Simulation summary

We ran r2SCAN+rVV10 on the tetragonal polymorph of ZrO$_2$ (P42/nmc) (on a (001) polar-phase template at -1% epitaxial strain, each phase in its own minimum-energy orientation) and found that its average AIM (Bader) charge of Zr is 2.70 e and its average AIM (Bader) charge of O is -1.35 e.
When monoclinic (P21/c) ZrO2 with uncompensated vacancies on 3.12% of the O sites (clamped to the polar phase's (001) plane at -2% biaxial strain, in its own lowest orientation, Zr32O62 cell) is calculated with r2SCAN+rVV10, the average AIM (Bader) charge of Zr is 2.60 e and the average AIM (Bader) charge of O is -1.34 e.
When P42/nmc HfO$_2$ with 25 cation% Zr layered plane by plane into adjacent cation planes normal to the polar phase's c-axis (Hf$_{24}$Zr$_8$O$_{64}$ cell at its equilibrium lattice parameters) is calculated with r2SCAN+rVV10, the average AIM (Bader) charge of Zr is 2.70 e, the average AIM (Bader) charge of Hf is 2.74 e and the average AIM (Bader) charge of O is -1.36 e.
When Pca2₁ ZrO$_2$:N (3.12% anion-site substitution, 1.56% of O sites vacant for charge compensation) (film orientation: (111), biaxial strain: 0%, cell: Zr$_{32}$O$_{61}$N$_2$) is calculated with r2SCAN+rVV10, the average AIM (Bader) charge of Zr is 2.67 e, the average AIM (Bader) charge of O is -1.35 e and the average AIM (Bader) charge of N is -1.69 e.
When Pca2₁ ZrO$_2$:N (3.12% anion-site substitution, 1.56% of O sites vacant for charge compensation) (Zr$_{32}$O$_{61}$N$_2$ cell at its equilibrium lattice parameters) is calculated with r2SCAN+rVV10, the average AIM (Bader) charge of Zr is 2.67 e, the average AIM (Bader) charge of O is -1.35 e and the average AIM (Bader) charge of N is -1.69 e.
We ran r2SCAN+rVV10 on Pbcn-phase HfO$_2$ with Zr substituting 25% of the cations (relaxed lattice parameters and positions (zero stress), one Hf$_{24}$Zr$_8$O$_{64}$ SQS, no configurational averaging) and found that its average AIM (Bader) charge of Zr is 2.71 e, its average AIM (Bader) charge of Hf is 2.74 e and its average AIM (Bader) charge of O is -1.37 e.
When Zr-doped monoclinic (P21/c) HfO$_2$ with 50% of the cation sites substituted, the dopants filling adjacent cation planes in turn, normal to the polar phase's c axis (Hf$_{16}$Zr$_{16}$O$_{64}$ cell at its equilibrium lattice parameters) is calculated with r2SCAN+rVV10, the average AIM (Bader) charge of Zr is 2.68 e, the average AIM (Bader) charge of Hf is 2.72 e and the average AIM (Bader) charge of O is -1.35 e.
We ran r2SCAN+rVV10 on monoclinic (P21/c) ZrO2 with N on 1.56% of the anion sites and F on 1.56% of the anion sites (Zr$_{32}$O$_{62}$NF cell at its equilibrium lattice parameters) and found that its average AIM (Bader) charge of Zr is 2.68 e, its average AIM (Bader) charge of O is -1.34 e, its average AIM (Bader) charge of N is -1.69 e and its average AIM (Bader) charge of F is -0.81 e.
We ran r2SCAN+rVV10 on monoclinic (P21/c) ZrO2 with N on 3.12% of the anion sites and H on 3.12% of the anion sites (stress-free, Zr32O60N2H2 cell) and found that its average AIM (Bader) charge of Zr is 2.66 e, its average AIM (Bader) charge of O is -1.34 e, its average AIM (Bader) charge of N is -1.69 e and its average AIM (Bader) charge of H is -0.63 e.
We ran r2SCAN+rVV10 on zirconium-doped HfO$_2$ in the polar Pca2_1 phase, Zr on 50% of cation sites (relaxed lattice parameters and positions (zero stress), one Hf$_{16}$Zr$_{16}$O$_{64}$ SQS, no configurational averaging) and found that its average AIM (Bader) charge of Zr is 2.69 e, its average AIM (Bader) charge of Hf is 2.73 e and its average AIM (Bader) charge of O is -1.36 e.
We ran r2SCAN+rVV10 on antipolar orthorhombic (Pbca) HfO2 with Zr on 75% of the cation sites, with the dopants filling adjacent cation planes in turn, normal to the polar phase's a axis (Zr$_{24}$Hf$_8$O$_{64}$ cell at its equilibrium lattice parameters) and found that its average AIM (Bader) charge of Zr is 2.69 e, its average AIM (Bader) charge of Hf is 2.73 e and its average AIM (Bader) charge of O is -1.35 e.
When tetragonal HfO$_2$:Zr (P42/nmc, Zr at 75% of cations) (relaxed lattice parameters and positions (zero stress), one Zr$_{24}$Hf$_8$O$_{64}$ SQS, no configurational averaging) is calculated with r2SCAN+rVV10, the average AIM (Bader) charge of Zr is 2.70 e, the average AIM (Bader) charge of Hf is 2.74 e and the average AIM (Bader) charge of O is -1.35 e.